Simulation summary

1. TiWTaC3 (space group P3m1): HISS (remark: without LO-TO splitting) highest-frequency Γ mode without LO–TO splitting 705 cm-1
2. Ta5Rh (space group P4/mmm), biaxial ε∥ = -1%, (001) plane: HSE12 calculated energy band gap 0.00 eV
3. Ca2SnF8 (space group C2/m), on the lattice of Sr2SnF8: SevenNet-0 (machine-learned potential) wavenumber of the lowest-lying optical phonon at the Brillouin zone centre (negative if imaginary) 78.79 cm-1
4. NbVCo10 (space group C2/m): PBEsol (remark: doubtful) total magnetic moment per atom 0.76 μ_B/atom
5. MoRh2Zn (space group Pmmm): rev-vdW-DF2 density of electronic states g(E) within roughly 0.2 eV on either side of the Fermi level 0.710 states/eV per atom, average Fermi velocity 4.473 10⁵ m/s
6. CsRbK2Se2 (space group P4mm): r²SCAN+D3(BJ) (remark: without LO-TO splitting) highest-frequency Γ mode without LO–TO splitting 156 cm-1
7. Na2PbOTe (space group P4/mmm): SevenNet-0 (machine-learned potential) elastic stiffness c44 20.91 GPa, Poisson's ratio (Hill) 0.284, aggregate compressional wave velocity VP 3.696 km/s, transverse wave speed cT in a polycrystalline solid 2.031 km/s, θD from the mean sound velocity 238.2 K
8. RbNa2CuO2 (space group I4/mmm): HSE06 calculated energy band gap 3.34 eV
9. NaAlSe2 (space group R3m): PET-OMat-S (machine-learned potential) wavenumber of the lowest-lying optical phonon at the Brillouin zone centre (negative if imaginary) 102.0 cm-1, mean κ_lat (T = 300 K) 2.679 W m⁻¹ K⁻¹, 300 K lattice thermal conductivity (LTC) transverse to the c axis 3.287 W m⁻¹ K⁻¹, c-axis lattice thermal conductivity at 300 K 1.464 W m⁻¹ K⁻¹, Tr(κL)/3 at 300 K with zero isotopic mass variance 2.701 W m⁻¹ K⁻¹
10. Ni2CuIn3 (space group P-3m1): mBEEF formation energy from the elements -0.07 eV atom⁻¹
11. Si7C (space group Amm2), [100]–[001] shear strain: +3.38%: r²SCAN (remark: without LO-TO splitting) highest-frequency Γ mode without LO–TO splitting 629 cm-1
12. Zn2TiO4 (dizinc titanate) (space group Pbam), fixed Zn2HfO4 cell: vdW-DF-cx+U calculated min. direct gap 2.766 eV [measured: unstrained Zn2TiO4 (cubic inverse spinel, Fd-3m): optical gap 3.44 eV (direct Tauc plot, phase assigned within multiphase powder, diffuse reflectance Tauc plot)]
13. CsZnInBr4Cl2 (space group C2): HSE06 largest normal-mode wavenumber at the simulation cell's Brillouin-zone center 239.4 cm-1, enthalpy of mixing ΔH_mix from the P312 end members CsZnInCl6 and CsZnInBr6 0.443 meV atom⁻¹
14. Co4Ga3Ge (space group P4/mmm), -0.5% axial strain in the [110] direction: HSE12s atomic volume 14.8 Å3/atom
15. RuPt2CuAl2 (space group P-4m2): PET-MAD-S 1.6 (machine-learned potential) bulk modulus B 153 GPa
16. InGa3Al2Sb6 (space group Pmm2): r²SCAN (remark: doubtful) electron effective mass 0.13 mₑ
17. ZnMnF6 (space group R-3), fixed ZnIrF6 cell: r²SCAN total magnetic moment per atom 0.38 μ_B/atom [measured: unstrained ZnMnF6 (LiSbF6 type, R-3): saturation moment per atom 0.359 μB (4.2 K, magnetization vs 1/H)]
18. Pd3TeSe5 (space group R3): SOGGA formation energy from the elements -0.34 eV atom⁻¹
19. In2Al2P3As (space group R3m), +2% axial strain in the [0001] direction: rev-vdW-DF2 calculated min. direct gap 0.697 eV
20. InAlPSb (space group R3m), biaxial ε∥ = -1.2%, (0001) plane: MN12-SX (remark: doubtful) calculated min. direct gap 0.219 eV
21. Ba3Sc2Cu2O5S2 (space group I4/mmm): r²SCAN+D3(BJ)-ATM atomic volume 16.5 Å3/atom
22. K3VS2Se2 (space group Cmm2): r²SCAN atomic volume 59.2 Å3/atom
23. Zn2OS (space group Pmmn): PBEsol orientationally averaged electronic relative permittivity εr,∞ 7.781, directionally averaged long-wavelength refractive index 2.789
24. NbCuNi6 (space group Cmmm), at 2 GPa: r²SCAN density of electronic states g(E) within roughly 0.2 eV on either side of the Fermi level 1.026 states/eV per atom